Computed values

ZrPtPd2 [P4/mmm]
functional: DFT-LDA
remark: doubtful: the average over energy may be far from the value at the Fermi level itself, and can even change the other way
electronic density of states near the Fermi level (within about 0.2 eV): 0.225 states/eV per atom
mean magnitude of the group velocity on the Fermi surface: 3.387 10⁵ m/s

Ti2S [P-3m1]
functional: r2SCAN meta-GGA
electronic density of states near the Fermi level (within about 0.2 eV): 0.416 states/eV per atom
mean magnitude of the group velocity on the Fermi surface: 2.494 10⁵ m/s
isotropic shear modulus μ (Hill approximation): 59.87 GPa
polycrystalline Young's modulus (Hill): 156.1 GPa
C11: 205.0 GPa
C12: 82.65 GPa

Cl1 H1 Lu1 [R-3m]
functional: BEEF-vdW
electronic density of states near the Fermi level (within about 0.2 eV): 0.140 states/eV per atom

TaWV2C4 [P2/m]
functional: OFR2
electronic density of states near the Fermi level (within about 0.2 eV): 0.463 states/eV per atom

B3 In2 P5 [Imm2]
functional: PBEsol+SOC
electronic density of states near the Fermi level (within about 0.2 eV): 0.080 states/eV per atom

Mg6InSn [P4/mmm]
functional: optB88-vdW
electronic density of states near the Fermi level (within about 0.2 eV): 0.435 states/eV per atom

Ga1 La4 Mg3 [R-3m]
functional: WC
electronic density of states near the Fermi level (within about 0.2 eV): 1.088 states/eV per atom

Cu1 P2 Pd1 Sr2 [P-6m2]
functional: HSE06 hybrid DFT
electronic density of states near the Fermi level (within about 0.2 eV): 0.177 states/eV per atom

Co1 Fe2 Ge1 [P4/mmm], same cell size and shape as Fe2SiGe
functional: r²SCAN+SOC
electronic density of states near the Fermi level (within about 0.2 eV): 0.736 states/eV per atom
largest atomic spin magnetic moment: 2.421 Bohr magnetons
largest orbital moment magnitude on any atom: 0.063 Bohr magnetons

Ni1 Ta2 Ti1 [P4mm]
functional: r2SCAN meta-GGA
electronic density of states near the Fermi level (within about 0.2 eV): 0.730 states/eV per atom
mean magnitude of the group velocity on the Fermi surface: 2.471 10⁵ m/s
orientationally averaged unscreened plasma frequency: 3.139 eV
Drude ħω_p (ab-plane component): 3.555 eV
ωp ∥ c: 2.071 eV
directionally averaged resistivity–mean free path product: 16.31 10⁻¹⁶ Ω m²

Cr2 Pd1 [P4/nmm], under 2 GPa pressure
functional: HSE12s
electronic density of states near the Fermi level (within about 0.2 eV): 0.516 states/eV per atom

Al4 Ge1 [I4/m]
functional: r2SCAN meta-GGA
electronic density of states near the Fermi level (within about 0.2 eV): 0.374 states/eV per atom